PBE predicts that BaLiS4V [I-4] has a V/N of 26.2 Å^3/atom.
r2SCAN predicts that C7Ni2Os2Ta9 [I4/mmm] has a V/N of 12.0 Å^3/atom.
r2SCAN+D4 predicts that C3N2S6 [P1] has a V/N of 18.7 Å^3/atom.
r2SCAN+rVV10 predicts that Ag3NbSe4 [P-43m] has a V/N of 28.8 Å^3/atom.